Calculated properties

Formula, System, Functional, Remark, Ionization energy [eV]
GeTe, nanosheet, LAK, -, 3.8
Cl6CoCr, "nanosheet, +1% uniaxial strain along the shortest lattice vector", LDA, -, 6.4
PtSSe, nanosheet, LDA, doubtful, 6.2
HfSSe, nanosheet, r2SCAN, doubtful, 6.1
BiSbSe3, nanosheet, PBE, -, 5.7
HfZrO3Te, "sheet, +2% uniaxial strain along a shortest lattice vector, other dimensions held", PBE, doubtful, 5.0
ScSbSeTe2, sheet, r2SCAN, doubtful, 6.0
HfS2Se2Ti, "nanosheet, ε_biax = +1.6% in plane", HSE03, -, 6.2
PtS2Se2Zr, nanosheet, PBE, doubtful, 5.6
AlSe, nanosheet, LDA, -, 5.2
Bi3S2Sb3SeTe6, "nanosheet, ε_biax = -1.6% in plane", LDA, doubtful, 5.0
I2Te2Y, nanosheet, r2SCAN, -, 5.8
SnPt2S2Te3Se, "sheet, -1.2% uniaxial strain along a shortest lattice vector", r²SCAN+rVV10, doubtful, 5.5
BiIInP, nanosheet, PBEsol, doubtful, 4.4
InS, "sheet, +1.6% uniaxial strain in its plane, at right angles to a shortest lattice vector", r2SCAN, -, 6.6
ordered HfS0.5Se1.5, nanosheet, PBE, -, 5.7